Computed values

ZrO2 in space group Pca2₁ (No. 29), (011) film, -1% biaxial strain, homogeneous switching via the tetragonal phase by r2SCAN+rVV10 (remark: not checked against measurements) -> polarisation switching barrier 41.3 meV per formula unit, c-axis spontaneous polarization, half the polarization change on switching 55.9 μC cm⁻², out-of-plane spontaneous polarisation 39.9 μC cm⁻²
Hf0.5Zr0.5O2 in space group Pca2₁ (No. 29), (011) film, -2% biaxial strain, one Hf16Zr16O64 SQS, lowest-barrier unconstrained switching path found, 32 f.u. by HSE06 on r2SCAN+rVV10 geometries (remark: not checked against measurements; the path passes a structure below both polar states) -> polarisation switching barrier 24.9 meV per formula unit
wurtzite-structure ZnO with 8.33% of its cation sites occupied by Be, (0001)-oriented film at 0% epitaxial strain, biaxial, one Zn44Be4O48 special quasirandom structure, uniform switching through the hexagonal layered (h-BN-type) phase by r2SCAN+rVV10 (remark: not checked against measurements) -> polarisation switching barrier 246.2 meV per formula unit, ΔE(reversed − initial), same dopant site occupancy 0.0 meV per formula unit, c-axis spontaneous polarization, half the polarization change on switching 87.9 μC cm⁻²
HfO2 (polar orthorhombic, No. 29) doped with Sc and V on 3.12% and 3.12% of the cation sites respectively, zero external stress, one special quasi-random Hf30ScVO64 cell, domain-wall-free switching with interchange of the spacer and polar layers by r2SCAN+rVV10 (remark: not checked against measurements; another path to the same state is lower) -> polarisation switching barrier 70.4 meV per formula unit
polar o-phase Hf0.5Zr0.5O2 (Pca21, No. 29) with S at an anion-site fraction of 1.56%, σ = 0, Hf16Zr16O63S SQS (one configuration), homogeneous P reversal through P4_2/nmc by r2SCAN meta-GGA (remark: not checked against measurements) -> polarisation switching barrier 68.4 meV per formula unit, ΔE(reversed − initial), same dopant site occupancy 1.8 meV per formula unit, c-axis spontaneous polarization, half the polarization change on switching 53.9 μC cm⁻²
Hf0.75Zr0.25O2:La (Pca2₁, 6.25% cation-site substitution, 1.56% of O sites vacant for charge balance), stress-free, one Hf23Zr7La2O63 SQS, most favourable unconstrained ferroelectric reversal path identified in a cell of 32 f.u. by DFT-LDA (remark: not checked against measurements) -> polarisation switching barrier 40.8 meV per formula unit
polar orthorhombic (Pca21) Hf0.5Zr0.5O2 with Sn on 6.25% of the cation sites, (111) film, 0% biaxial strain, Hf15Zr15Sn2O64 SQS cell, homogeneous polarization switching via Pbcm with O crossing the cation planes by DFT (PBEsol) (remark: not checked against measurements) -> polarisation switching barrier 154.6 meV per formula unit, ΔE(reversed − initial), same dopant site occupancy 0.5 meV per formula unit, c-axis spontaneous polarization, half the polarization change on switching 68.6 μC cm⁻²
polar o-phase (Pca21) Hf0.5Zr0.5O2 containing uncompensated O vacancies at a site concentration of 1.56%, (001) film, +2% biaxial strain, Hf16Zr16O63 SQS cell, homogeneous polarization switching via Pbcm with O crossing the cation planes by r2SCAN+rVV10 (remark: not checked against measurements) -> polarisation switching barrier 137.9 meV per formula unit, ΔE(reversed − initial), same dopant site occupancy -0.3 meV per formula unit, c-axis spontaneous polarization, half the polarization change on switching 68.9 μC cm⁻²
polar orthorhombic (Pca21) ZrO2 with uncompensated vacancies on 1.56% of the O sites, (111) film at +2% biaxial strain, Zr32O63 cell, uniform polarization reversal through the tetragonal structure by HSE06 on r2SCAN+rVV10 geometries (remark: not checked against measurements) -> polarisation switching barrier 28.5 meV per formula unit
calcium- and zirconium-codoped wurtzite AlN, with 8.33% and 8.33% of cation sites occupied, respectively, (0001) film, -2% biaxial strain, one Al40Ca4Zr4N48 SQS, lowest-barrier unconstrained switching path found, 48 f.u. by DFT-LDA (remark: not checked against measurements) -> polarisation switching barrier 79.8 meV per formula unit
zinc- and hafnium-codoped wurtzite Al0.67Sc0.33N, with 2.08% and 2.08% of cation sites occupied, respectively, zero pressure, single Al30Sc16HfZnN48 SQS realization, uniform (no nucleation or domain walls) switching through the layered hexagonal structure by r2SCAN+rVV10 (remark: not checked against measurements) -> polarisation switching barrier 72.7 meV per formula unit, ΔE(reversed − initial), same dopant site occupancy 6.3 meV per formula unit, c-axis spontaneous polarization, half the polarization change on switching 107.6 μC cm⁻²
HfO2:La (Pca2₁, 6.25% cation-site substitution, 1.56% of O sites vacant for charge balance), (111) film, -2% biaxial strain, one Hf30La2O63 SQS, lowest-barrier unconstrained switching path found, 32 f.u. by HSE06 on r2SCAN+rVV10 geometries (remark: not checked against measurements) -> polarisation switching barrier 57.7 meV per formula unit